According to DFT (LDA), H6NaTlZn2 (No. 123) (at 5 GPa) has a N(E) within ~0.2 eV of EF of 0.083 states/eV per atom.
According to DFT (LDA), Cu2NiZn (No. 123) has a N(E) within ~0.2 eV of EF of 0.261 states/eV per atom and a Fermi-surface average of vF of 6.586 10⁵ m/s.